formula & symmetry & case & method & remark & isotropic ¹⁷⁷Hf hyperfine coupling a [MHz] & axial ¹⁷⁷Hf hyperfine coupling b (A∥ = a + 2b) [MHz] \\
\hline
baddeleyite-type hafnium oxide & - & Sn$_{Hf}$–C$_{O}$ center, charge +1, spin 1/2, on the O site with 3 Hf at a mean 2.08 Å, about C1 symmetry, nucleus: Hf with 6 O at 2.04 to 2.17 Å and 1 C at 2.33 Å, 2.33 Å from the atom with the most spin & HSE06 & this charge is never the stable one; the isotropic part lacks core polarization & 5.46 & 10.3 \\
HZO & Pc, No. 7 & V$_{O}$–Ta$_{Hf}$ center, polar orthorhombic phase, Hf and Zr in alternate (001) planes, charge 0, spin 1/2, on the O site with 2 Hf and 2 Zr at a mean 2.19 Å, about C1 symmetry, nucleus: Hf with 6 O at 2.02 to 2.23 Å, 3.52 Å from the atom with the most spin & r²SCAN on HSE06 geometries & hardly checked against measurements for such a metal; the isotropic part lacks core polarization & -4.61 & 0.62 \\
hafnium silicate & I4$_{1}$/amd, No. 141 & point defect Sb$_{Hf}$, charge 0, spin 1/2, about D2d symmetry, nucleus: Hf with 8 O at 2.11 to 2.26 Å, 6.59 Å from the atom with the most spin, mean of 4 alike & r²SCAN on HSE06 geometries & this charge is never the stable one; the isotropic part lacks core polarization & 3.56 & 0.24 \\
α-alumina & - & Zr$_{Al}$–Hf$_{Al}$ center, charge -1, spin 1/2, about C1 symmetry, nucleus: Hf with 6 O at 2.06 to 2.21 Å, part of the defect, 2.56 Å from the atom with the most spin & DD-PBE0 on HSE06 geometries & hardly checked against measurements for such a metal; the orbital term is left out, and may be large; the isotropic part lacks core polarization & 8.91 & -7.38 \\